{"formula": "GeSb₂Se₂Te₂", "case": "nanosheet", "xc": "r2SCAN+rVV10", "remark": "doubtful", "electron affinity [eV]": 5.62}
{"formula": "calcia", "case": "nanosheet", "xc": "HSE06", "electron affinity [eV]": 1.21}
{"formula": "molybdenum(IV) selenide", "case": "nanosheet", "xc": "RPBE", "electron affinity [eV]": 3.89}
{"formula": "HfTe₂I₂", "case": "nanosheet", "xc": "r2SCAN", "electron affinity [eV]": 4.11}
{"formula": "Sc₄Se₃Te₃", "case": "nanosheet", "xc": "r2SCAN", "electron affinity [eV]": 4.93}
{"formula": "CdTeMoO6", "case": "sheet, -3% uniaxial strain in its plane, at right angles to a shortest lattice vector", "xc": "r2SCAN", "electron affinity [eV]": 4.80}
{"formula": "ZrNCl", "case": "sheet, +1.2% biaxial strain in its plane", "xc": "HSE06@PBE", "electron affinity [eV]": 4.15}
{"formula": "SnGeSb₄Te₈", "case": "nanosheet", "xc": "LDA", "electron affinity [eV]": 4.37}
{"formula": "GeBi2S2Te2", "case": "sheet, +3.2% uniaxial strain in its plane, at right angles to a shortest lattice vector", "xc": "r2SCAN", "remark": "doubtful", "electron affinity [eV]": 4.86}
{"formula": "SnGeTe2", "case": "sheet", "xc": "LDA", "remark": "doubtful", "electron affinity [eV]": 3.46}
{"formula": "NiClI", "case": "sheet, +2.4% biaxial strain in its plane", "xc": "LDA+U", "remark": "doubtful", "electron affinity [eV]": 4.53}
{"formula": "PtSSe", "case": "nanosheet", "xc": "r2SCAN", "remark": "doubtful", "electron affinity [eV]": 4.14}
{"formula": "tin(II) selenide", "case": "nanosheet", "xc": "HSE06", "electron affinity [eV]": 3.36}
{"formula": "cuprous bromide", "case": "nanosheet, in the CuI lattice", "xc": "SCAN", "electron affinity [eV]": 3.59}
{"formula": "Sn2Ge2P2IBr", "case": "sheet, -1.5% biaxial strain in its plane", "xc": "HSE06", "remark": "doubtful", "electron affinity [eV]": 4.06}
{"formula": "CaH₂O₂", "case": "nanosheet", "xc": "HSE06", "electron affinity [eV]": 1.03}
{"formula": "CdPb₃O₄", "case": "nanosheet", "xc": "HSE06@PBE", "remark": "doubtful", "electron affinity [eV]": 2.40}
{"formula": "PbSnO₂", "case": "nanosheet, εyy = +2%, other strain components zero, y in-plane and ⊥ shortest lattice vector", "xc": "MS2", "electron affinity [eV]": 2.30}
{"formula": "CuF2", "case": "sheet, on the lattice of AgF2", "xc": "MS2", "electron affinity [eV]": 6.23}
{"formula": "magnesium diiodide", "case": "nanosheet", "xc": "AM05", "electron affinity [eV]": 2.67}
{"formula": "BePS₃", "case": "nanosheet", "xc": "r2SCAN+D4", "electron affinity [eV]": 3.79}
{"formula": "BiInSe₃", "case": "nanosheet, +1.2% in-plane uniaxial strain perpendicular to the shortest lattice vector", "xc": "PBEsol", "electron affinity [eV]": 5.00}
{"formula": "indium(II) telluride", "case": "nanosheet, in the InSe lattice", "xc": "LDA", "electron affinity [eV]": 3.77}
{"formula": "BiSb3Se6", "case": "sheet", "xc": "PBE", "remark": "doubtful: the cells may differ in a second way, such as a distortion that only some of them made, so their differences needn't come from the stated change", "electron affinity [eV]": 3.98}